Simulation summary

Mo(C6H6)2 on the (321) surface of molybdenum precovered with 10.8 oxygen atoms per nm², 1.67 nm² of surface per periodic cell by r²SCAN+rVV10//rev-vdW-DF2 (remark: the same calculation in rev-vdW-DF2 missed its lab check on clean surfaces; includes a transfer of charge that depends on the cell, and is probably overstated; an adsorbed state may be short-lived; it may split as it lands; an adsorbate's ring lies on the surface, and has nearly left its metal; it binds differently on the clean surface) → shift in adsorption energy vs. the clean surface (positive if weaker) 4.21 eV
(CH3)3CNH2 on Ru(0001) with 0.6 p-cymene nm⁻² preadsorbed, 1.59 nm² cell, cymene: p-cymene by RPBE//rev-vdW-DF2 (remark: the same calculation in rev-vdW-DF2 missed its lab check on clean surfaces; the clean surface's cell may differ in width) → shift in adsorption energy vs. the clean surface (positive if weaker) 0.22 eV
SiH3 adsorbed on the Rh(211) surface with 1.7 preadsorbed acetylacetonate ligands per nm², 1.78 nm² cell, acac: acetylacetonate by optB88-vdW//rev-vdW-DF2 (remark: the same calculation in rev-vdW-DF2 missed its lab check on clean surfaces; an adsorbed state may be short-lived; a bond is so stretched that an adsorbate may be little more than its pieces; the clean surface was searched harder than the layer; the clean surface's cell may differ in width) → shift in adsorption energy vs. the clean surface (positive if weaker) 0.31 eV